TiCrCN [Pmmm, orthorhombic]; DFT (r2SCAN); electronic DOS in a window of about ±0.4 eV centered on the Fermi energy 0.072 states/eV per atom; maximum site-projected spin moment 2.531 Bohr magnetons
GeSi<sub>13</sub> [Cm, monoclinic]; DFT (PBE); directionally averaged hole effective mass (harmonic mean) 0.216 m₀